Calculated properties

amorphous SiO2 with 4.1 OH/nm², band of the bend of OH bonded to Si (the higher in wavenumber of 2 such; one mode per cell) at the reacting site before the step O-H* + SiMe3Cl → O-SiMe3* + HCl, 1.5 nm² cell
functional: GGA-PBEsol
remark: such values missed their lab check in r2SCAN+rVV10; one small patch, and a learned potential made the glass
harmonic wavenumber: 1120 cm⁻¹